Computed values

MACE-MPA-0 (machine-learned potential) run on PbTiO3 (Pmm2, No. 25), point defect N_{O} (site 1 of 3), under +0.75% of biaxial strain in the (100) plane, 1 in 18 finished: substitution energy = 4.1 eV
WC run on WMoO6 (Amm2, No. 38), point defect Nb_{Mo}, 1 in 4 (remark: doubtful: it includes the strain energy of another functional's geometry) finished: substitution energy = -0.8 eV
r²SCAN run on MgGeP2 (Pna21, No. 33), point defect Si_{Ge}, 1 in 8 finished: substitution energy = -0.5 eV
PET-OMat-S (machine-learned potential) run on delta-Al3Ni2, point defect Ga_{Al} (11-fold site), 1 in 18 finished: substitution energy = 0.3 eV